DFT results

We ran r2SCAN+rVV10 on rev-vdW-DF2 geometries on an ordered monolayer of the sulfonic acid C18H38O3S (R-SO3H → RSO3* + H*, R = octadecyl, H* on a surface anion) on bare m-HfO2(-111) surface (Γ = 4.58 molecules nm⁻², 2/cell) (remark: this kind of calculation missed its lab check; such changes were mostly too negative) and found that its surface-dipole contribution to the work function change on coating (vacuum-level step, no band bending) is -0.61 eV.